Simulation summary

Crystal  Case  Theory  Remark  Single-atom adsorption strength relative to the gas-phase atom (higher = more strongly bound) [eV]
lone Nb ad-atom directly on GaAs(110), with no layer in between  not reacted with the substrate  PBEsol  the same calculation in r2SCAN+rVV10 missed its lab check; the program warned about an electronic state  5.17
graphene-supported single Mo adatom  not reacted with the substrate  rev-vdW-DF2  the same calculation in r2SCAN+rVV10 missed its lab check  0.48
Nb adatom on Mo(110)  not reacted with the substrate  PBEsol  the same calculation in r2SCAN+rVV10 missed its lab check; the program warned about an electronic state  6.84
single Ni adatom on bare C54-TiSi2(001)  incl. any reaction with the surface  RPBE  the same calculation in r2SCAN+rVV10 missed its lab check; may include a change of the surface itself; it reacts with the surface, and a lower structure may well be missing; the thin slab distorts; the surface is metastable, as it has a lower form  4.70